First-principles data

* Nb2AgF12, sheet: r2SCAN cell parameter a 5.092 angstrom, unit-cell parameter b 5.510 angstrom, z_max − z_min of the atomic positions 7.774 angstrom